When FeCo5Mg2 [I4/mmm] is calculated with LDA, the theoretical bandgap is 0.0 eV.